First-principles data

formula & system & theory & remark & result \\
\hline
borosilicate glass (Si$_{30}$B$_{8}$O$_{72}$ model, Si:B = 15:4) & one HF molecule & r2SCAN on r2SCAN+rVV10 geometries & not checked against measurements; the glass is a bond-switching model; in some cells one of the path's saddles is unconfirmed, so the barrier may be too low & permeation energy barrier ΔE$_{perm}$ (top of the easiest pathway through the glass, with the free gas as zero), median value for 5 cells 0.13 eV; median diffusion barrier over 5 cells (highest point on the lowest-barrier path through the glass, relative to the lowest-energy site) 0.62 eV \\
GeO$_{2}$ glass & one triplet O2 molecule & PBE0-D3(BJ) on r2SCAN+rVV10 geometries & not checked against measurements; a learned potential made the glass; the search can miss sites where the gas takes an electron or reacts; in some cells the barrier is only a lower bound for its path & permeation energy barrier ΔE$_{perm}$ (top of the easiest pathway through the glass, with the free gas as zero), median value for 5 cells 0.62 eV; median diffusion barrier over 5 cells (highest point on the lowest-barrier path through the glass, relative to the lowest-energy site) 0.82 eV \\
amorphous In2O3 & one H2 molecule, at one cell's bottleneck, in a ring of 4 In and 4 O atoms, centred 1.42 Å from the nearest atom of the undisturbed glass, closest contact H to O 1.79 Å & rev-vdW-DF2 on r2SCAN+rVV10 geometries & not checked against measurements; a learned potential made the glass; for the intact gas, which may also react with the glass & permeation energy barrier ΔE$_{perm}$ (top of the easiest pathway through the glass, with the free gas as zero) 1.91 eV; percolation barrier for diffusion through the glass, measured from the deepest site 1.83 eV \\
GeSe glass & one Ar atom, at one cell's bottleneck, centred 2.47 Å from the nearest atom of the undisturbed glass, closest contact Ar to Se 3.08 Å & r2SCAN on r2SCAN+rVV10 geometries & not checked against measurements; a learned potential made the glass; bonds of the glass change; what the saddle joins is unconfirmed; the barrier is only a lower bound for its path; a lower path may be missing & permeation energy barrier ΔE$_{perm}$ (top of the easiest pathway through the glass, with the free gas as zero) 2.06 eV; percolation barrier for diffusion through the glass, measured from the deepest site 1.53 eV \\
MgAl$_{2}$O$_{4}$ glass & one N2 molecule, at one cell's bottleneck, in a ring of 4 Al, 1 Mg and 5 O atoms, centred 1.09 Å from the nearest atom of the undisturbed glass, closest contact N to Mg 2.26 Å & rev-vdW-DF2 on r2SCAN+rVV10 geometries & not checked against measurements; a learned potential made the glass; bonds of the glass change; a lower path may be missing & permeation energy barrier ΔE$_{perm}$ (top of the easiest pathway through the glass, with the free gas as zero) 4.51 eV; percolation barrier for diffusion through the glass, measured from the deepest site 2.50 eV \\
GeS$_{2}$ glass & one CH4 molecule, at one cell's bottleneck, centred 2.38 Å from the nearest atom of the undisturbed glass, closest contact H to S 2.37 Å & rev-vdW-DF2 on r2SCAN+rVV10 geometries & not checked against measurements; a learned potential made the glass; the top is approximate, as no saddle converged & permeation energy barrier ΔE$_{perm}$ (top of the easiest pathway through the glass, with the free gas as zero) 0.85 eV; percolation barrier for diffusion through the glass, measured from the deepest site 1.04 eV \\
Sc$_{2}$O$_{3}$ glass & one Ar atom, at one cell's bottleneck, centred 2.05 Å from the nearest atom of the undisturbed glass, closest contact Ar to O 2.46 Å & rev-vdW-DF2 on r2SCAN+rVV10 geometries & not checked against measurements; a learned potential made the glass; bonds of the glass change; the gas only turns or shifts at the saddle; a lower path may be missing & permeation energy barrier ΔE$_{perm}$ (top of the easiest pathway through the glass, with the free gas as zero) 4.64 eV; percolation barrier for diffusion through the glass, measured from the deepest site 2.42 eV \\
FSG (SiOF) with 7 at.% F (modeled as Si$_{36}$F$_{8}$O$_{68}$) & one NH3 molecule, at one cell's bottleneck, in a ring of 10 Si and 10 O atoms, centred 2.28 Å from the nearest atom of the undisturbed glass, closest contact H to O 2.07 Å & rev-vdW-DF2 on r2SCAN+rVV10 geometries & not checked against measurements; the glass is a bond-switching model & permeation energy barrier ΔE$_{perm}$ (top of the easiest pathway through the glass, with the free gas as zero) 0.20 eV; percolation barrier for diffusion through the glass, measured from the deepest site 0.83 eV \\
amorphous TiSi2O6 & one Xe atom, at one cell's bottleneck, in a ring of 2 Ti, 5 Si and 7 O atoms, centred 1.53 Å from the nearest atom of the undisturbed glass, closest contact Xe to Ti 2.74 Å & r2SCAN on r2SCAN+rVV10 geometries & not checked against measurements; a learned potential made the glass; bonds of the glass change & permeation energy barrier ΔE$_{perm}$ (top of the easiest pathway through the glass, with the free gas as zero) 3.02 eV; percolation barrier for diffusion through the glass, measured from the deepest site 2.95 eV \\
GeSe$_{2}$ glass & one H2 molecule & PBE0-D3(BJ) on r2SCAN+rVV10 geometries & not checked against measurements; a learned potential made the glass & permeation energy barrier ΔE$_{perm}$ (top of the easiest pathway through the glass, with the free gas as zero), median value for 5 cells 0.22 eV; median diffusion barrier over 5 cells (highest point on the lowest-barrier path through the glass, relative to the lowest-energy site) 0.37 eV \\
Zr$_{2}$Al$_{2}$O$_{7}$ glass & one Kr atom, at one cell's bottleneck, centred 1.89 Å from the nearest atom of the undisturbed glass, closest contact Kr to O 2.47 Å & r2SCAN on r2SCAN+rVV10 geometries & not checked against measurements; a learned potential made the glass; bonds of the glass change; a lower path may be missing & permeation energy barrier ΔE$_{perm}$ (top of the easiest pathway through the glass, with the free gas as zero) 6.52 eV; percolation barrier for diffusion through the glass, measured from the deepest site 4.46 eV \\
InGaZnO$_{4}$ glass & one Kr atom, at one cell's bottleneck, centred 1.62 Å from the nearest atom of the undisturbed glass, closest contact Kr to Zn 2.59 Å & rev-vdW-DF2 on r2SCAN+rVV10 geometries & not checked against measurements; a learned potential made the glass; bonds of the glass change; a lower path may be missing & permeation energy barrier ΔE$_{perm}$ (top of the easiest pathway through the glass, with the free gas as zero) 4.68 eV; percolation barrier for diffusion through the glass, measured from the deepest site 2.53 eV \\
Ta$_{2}$O$_{5}$ glass & one triplet O2 molecule & PBE0-D3(BJ) on r2SCAN+rVV10 geometries & not checked against measurements; a learned potential made the glass; the search can miss sites where the gas takes an electron or reacts; in some cells the barrier is only a lower bound for its path, or one of the path's saddles is unconfirmed, so the barrier may be too low, or a lower path may be missing, or the gas only turns or shifts at the saddle, or the top is approximate, as no saddle converged & permeation energy barrier ΔE$_{perm}$ (top of the easiest pathway through the glass, with the free gas as zero), median value for 5 cells 2.43 eV; median diffusion barrier over 5 cells (highest point on the lowest-barrier path through the glass, relative to the lowest-energy site) 2.23 eV \\
amorphous SiOₓ with x = 1.5 (modelled as Si44O66) & one He atom, at one cell's bottleneck, in a ring of 7 Si and 5 O atoms, centred 2.28 Å from the nearest atom of the undisturbed glass, closest contact He to O 2.38 Å & PBE0-D3(BJ) on r2SCAN+rVV10 geometries & not checked against measurements; the glass is a bond-switching model & permeation energy barrier ΔE$_{perm}$ (top of the easiest pathway through the glass, with the free gas as zero) 0.18 eV; percolation barrier for diffusion through the glass, measured from the deepest site 0.23 eV \\
As$_{2}$Se$_{3}$ glass & one triplet O2 molecule & PBE0-D3(BJ) on r2SCAN+rVV10 geometries & not checked against measurements; a learned potential made the glass; the search can miss sites where the gas takes an electron or reacts; in some cells a lower path may be missing, or the top is approximate, as no saddle converged, or what the saddle joins is unconfirmed, or the barrier is only a lower bound for its path, or one of the path's saddles is unconfirmed, so the barrier may be too low & permeation energy barrier ΔE$_{perm}$ (top of the easiest pathway through the glass, with the free gas as zero), median value for 5 cells 0.79 eV; median diffusion barrier over 5 cells (highest point on the lowest-barrier path through the glass, relative to the lowest-energy site) 0.86 eV \\
amorphous Al2SiO5 & one Ne atom, at one cell's bottleneck, in a ring of 4 Al, 2 Si and 6 O atoms, centred 1.86 Å from the nearest atom of the undisturbed glass, closest contact Ne to O 2.25 Å & rev-vdW-DF2 on r2SCAN+rVV10 geometries & not checked against measurements; a learned potential made the glass & permeation energy barrier ΔE$_{perm}$ (top of the easiest pathway through the glass, with the free gas as zero) 1.82 eV; percolation barrier for diffusion through the glass, measured from the deepest site 1.81 eV \\